First-principles data

1. BiLa4O4Br [Imma]: DFT (r2SCAN) V/N 22.7 Å³/atom
2. MnMg2LiO4 [Imma]: r2SCAN+U V/N 9.0 Å³/atom
3. IrHgF6 [R-3]: DFT (r2SCAN) V/N 14.3 Å³/atom
4. Ti4KCO4 [R-3m]: DFT (r2SCAN) V/N 11.0 Å³/atom
5. CdMg3Sm2 [P-3m1]: DFT (r2SCAN) V/N 25.9 Å³/atom
6. BeLi4B2N4 [P2]: DFT (r2SCAN) V/N 9.6 Å³/atom
7. NaLiGaSb [F-43m]: hybrid DFT (HSE06) V/N 22.0 Å³/atom
8. CuC4N3 [Ima2]: r2SCAN+rVV10 V/N 13.4 Å³/atom